Computed values

Formula  Space group  Case  Functional  Remark  Result
Si2N2O  Cmc21  vacancy of O next to a vacancy of O, charge +2, atom: Si with 3 N at 1.65 Å, 2.2 Å from the defect  HSE06 ΔSCF on r²SCAN geometries  such values missed their lab check; the frozen core may make Si's shifts 10 to 20% too large  ΔEB(Si 2p) relative to the perfect crystal 1.77 eV
ScF3(100) at its sixfold site  -  1.62 nm² cell  r²SCAN+rVV10  -  HOMO level of the slab relative to vacuum -10.08 eV; CBM of the slab vs. vacuum -4.12 eV
wurtzite Ga0.75Sc0.25N with 16.7% Y on the cation sublattice  -  σ = 0, Ga28Sc12Y8N48 SQS (one configuration), lowest path found for P reversal of 48 f.u., no constraint on the path  HSE06 on r²SCAN+rVV10 geometries  -  calculated VBM–CBM gap (at the transition state) 3.03 eV
V_O defect in the interface region of a-SiO2 on a-InGaZnO4, interface model 2  -  5.7 Å from interface 1 in a-SiO2, coordinated by 2 Si  HISS  one site in one model; shallow levels aren't counted  thermodynamically stable charge state with EF at the valence band maximum of amorphous InGaZnO4 2 e; stable charge state with the Fermi level at the conduction band minimum of a-InGaZnO4 0.00 e
otherwise H-terminated GaN(0001) with one Al atom substituted at the nearest equivalent top-layer site not bonded to the reaction site  -  reaction NH2* + H* → NH3(g) (recombinative desorption) at two neighbouring top atoms (Ga-NH2 and Ga-H), θ(H) = 3/4, in-plane cell area 1.05 nm²  transition-state theory on r²SCAN+rVV10  this method missed its lab check on barriers; the products lie above the transition state; the surface rearranged as it relaxed  log10 kIS→TS (k in s⁻¹, IS = start of the path) at 700 °C 5.4; log10 kIS→TS (k in s⁻¹, IS = start of the path) at 900 °C 6.9; log10 kIS→TS (k in s⁻¹, IS = start of the path) at 1100 °C 7.9
Ru(0001) + 4.0 F nm⁻² (terrace)  -  etch step *RuO3 + *F → RuO3F(g) (the Ru is an adatom, and takes F from the terrace), periodic surface cell, 1.01 nm² in area  r²SCAN+rVV10  not checked against measurements; a higher saddle may lie on the way; a lower path may exist; other bonds change too; the open-shell product is less sure; the path was followed in a higher electronic state  effective activation energy Ea,eff (largest uphill climb from any state to a later one, desorption included) 6.04 eV
β-phase ZrF4(100) with a single added ZrF4 unit  -  reaction Zr* + 4 F* + 2 PMe3(g) → ZrF4(PMe3)2(g) at the added Zr atom (originally bonded to 6 F), periodic surface cell, 1.54 nm² in area  RPBE//r²SCAN+rVV10  not checked against measurements  ΔE_rxn per atom removed (overall reaction) -0.86 eV
AlTi  P4/mmm  freestanding [001]-oriented nanowire, 0.63 nm in diameter,, indices of the four-atom cell, 8 atoms per repeat, as Al4Ti4  DFT-r2SCAN  magnetic here, unlike the bulk, perhaps spuriously  average change in bond distances from the unrelaxed bulk cut to the optimized geometry -3.9 %; maximum transverse internuclear separation d_max in the wire 5.3 Å
[Mn(NH2OH)(OH)(H2O)4]+ (solvent: water)  -  octahedral, sextet, ligand bound by 1 amine N, protonated at O on N; ligand, in any protonation state: hydroxylamine  B3LYP-D4/C-PCM with no outer waters  -  r(Mn–N_amine) 2.309 Å; length of the Mn–O(H) bond 2.064 Å; shortest manganese–water bond length 2.256 Å; Mn–H2O bond length (max) 2.264 Å
bare, unpassivated (110) NiAl  -  N atom (bonded to 3 C and Al) of intact adsorbed AlH3(NMe3), coverage = 1.08/nm2  PBEsol ΔSCF on r²SCAN+rVV10 geometries  its lab check passed, but had no case like this; the hole is probably overscreened in this small cell  EB(N 1s) (EF = 0, calibrated to one experimental line) 401.56 eV
amorphous InGaZnO_x (In/Ga/Zn molar ratio 2/3/1)  -  O atom (bonded to 1 In, 1 Ga and 2 Zn; 2.89 Å from the defect) at interstitial H (charge -1; as H on metal; nearest metals Zn at 1.6 Å, Ga at 1.9 Å, Zn at 2.3 Å, Ga at 2.8 Å and Ga at 3.0 Å)  DFT-r2SCAN  such values missed their lab check; a learned potential made the glass; usually not the lowest form at this charge  ¹⁷O quadrupolar coupling constant C_Q 3.05 MHz; ηQ 0.85
second transition state in the aqueous cleavage of the Si-N bond of Si(OSiH3)2(OH)-NHSiH3 (a cluster model of silicon oxynitride) by water  -  3 further explicit waters, in pure water, associative path; at this point: H transfer  ωB97M-V/SMD//B3LYP-D4  -  Wiberg bond index of the Si–N bond to the leaving group 0.76; intrinsic atomic orbital (IAO) charge on the Si center 1.82 e; partial charge on the leaving nitrogen from intrinsic atomic orbital analysis -1.18 e
gaseous RuH(CO)  -  name: carbonylhydridoruthenium  PBE0-D3(BJ)//ωB97X-D3(BJ)  not checked against measurements  IE_v 8.14 eV; adiabatic IP 8.02 eV; vertical electron affinity 0.78 eV
alpha-Al2O3  R-3c  Li interstitial defect, best-case growth conditions for incorporation, μ_Li = -1.19 eV with the elemental standard state as zero  r²SCAN with HSE06 band edges + a hydrogenic model with r²SCAN's band mass  a lower state may be missing; not checked against measurements  defect formation energy ΔHD,q (q = 0, EF = EV) 5.24 eV
gas-phase dissociative electron attachment e⁻ + GaBr3(PMe3) → GaBr2(PMe3)⁻ + Br  -  -  ωB97M-V//ωB97X-D3(BJ)  not checked against measurements  thermodynamic threshold energy at 0 K 1.39 eV
aqueous cleavage of the Sn-O bond of Sn(CH3)(OH)2-OSn(OH)2CH3 (a cluster model of a tin-oxo resist) by HF2⁻  -  3 extra explicit H2O, [etchant] = 1 M, incoming ligand coordinates to the metal first  ωB97M-V/SMD//B3LYP-D4  this method missed its lab check; includes the metal's uptake of water; the metal may hold too few waters; forms with a further bridge, which can be much lower, were left out  relative Gibbs energy of the pre-reactive complex (25 °C, separated reactants as zero) 13.7 kJ mol⁻¹; G_rel of the 1st intermediate (intact bond, new metal-bound group other than H2O, T = 25 °C, referenced to separated reactants) -26.3 kJ mol⁻¹; G_rel(TS2) at 25 °C (Sn–F bond making, isolated reactants = 0) -5.3 kJ mol⁻¹; ΔG(separated reactants → Int2) at 25 °C, with the bond still intact and a new ligand other than water on the metal -52.4 kJ mol⁻¹; Gibbs energy ΔG of transition state 3 (involving 2 hydrogen transfers) at 25 °C referenced to the reactants at infinite separation -21.7 kJ mol⁻¹; free-energy change from the separated reactants to the third intermediate at 25 °C (scissile bond intact, incoming non-water group coordinated to the metal) -53.7 kJ mol⁻¹
gaseous WOCl4(SMe2)  -  name: tetrachloro(dimethyl sulfide)oxotungsten  PBE0-D3(BJ)//ωB97X-D3(BJ)  not checked against measurements  IE_v 9.51 eV; vertical electron affinity 3.01 eV; adiabatic electron affinity (AEA) 3.25 eV; VDE (anion) 3.46 eV
SiCl4 adsorbed on the hydroxylated monoclinic HfO2 (001) surface (7.6 bridging OH/nm²)  -  adsorbed without dissociation, 0.95/nm²  RPA@PBEsol//r²SCAN+rVV10  not checked against measurements  adsorption energy (negative if bound) -1.38 eV
otherwise H-terminated Si(110)  -  reaction In(CH3)3(g) → In(CH3)2* + CH3* (dissociative adsorption) at two bonded surface atoms (bare Si and bare Si), slab model with a 1.25 nm² lateral cell  r²SCAN+rVV10  this method missed its lab check on barriers; no saddle was found; the barrier from the intact adsorbed state is unknown  Ea from the start of the path 0.00 eV
a-SiO2 with an OH site density of 4.1 sites/nm²  -  inhibitor layer of isopropanol (bound by iPrOH → C3H7O* + H*, opening a bond of the surface), 1.45 nm² of surface per supercell  ωB97M-V//r²SCAN+rVV10  r2SCAN+rVV10 missed its lab check on layers' densities and losses; one more molecule would fit; one patch of a glass that a learned potential made; sensitive to the site; the slab has a lower form; this layer may not form  saturation coverage θ_sat (filled until no sites remain or further molecules gain over 0.7 eV less than the first) 1.4 molecules per nm²
transition state of the gas-phase abstraction Ru(C2H5)Cp(CO)2 + NH2 → Ru(C2H4)Cp(CO)2 + NH3  -  reaction path with 2S+1 = 2  ωB97X-D3(BJ)  -  length of the C-H bond being cleaved 1.27 Å; MBO(C–H) for the breaking bond 0.62; d(N–H) of the forming bond 1.35 Å; forming-bond N-H Mayer BO 0.46
Ba-alloyed SrTiO3 perovskite with 4 Ba on the Sr sublattice per 8 formula units  -  one quasi-random cell, (001) film clamped to the lattice of SrRuO3, space group P42mc  r²SCAN+rVV10  not checked against measurements; for one orientation of the dopants  average Sr–ligand bond length 2.753 Å; smallest nearest-neighbor distance around Sr 2.680 Å; ECoN(Sr) 11.7; largest deviation of Sr from its ideal lattice site 0.13 Å; average Ba–ligand bond length 2.809 Å; smallest nearest-neighbor distance around Ba 2.743 Å
a 4-atom Rh cluster on bare TaC(100)  -  unreacted with the surface  r²SCAN+rVV10  this method missed its lab check  energy of the heaped or upright form less the flat-lying form 0.94 eV
amorphous ternary oxide containing gallium and zinc in a mole ratio of 1 to 2  -  Zn atom (bonded to 4 O; 2.50 Å from the defect) at an O vacancy holding one H (charge +1; as H on metal; the missing O was bonded to 2 Ga and 1 Zn; nearest metals Ga at 1.8 Å, Zn at 1.9 Å, Zn at 2.5 Å, Ga at 3.2 Å and Zn at 3.6 Å)  LAK on r²SCAN geometries  such values missed their lab check; a learned potential made the glass; includes a lasting rearrangement of the glass  ⁶⁷Zn quadrupole coupling constant (C_Q) 21.4 MHz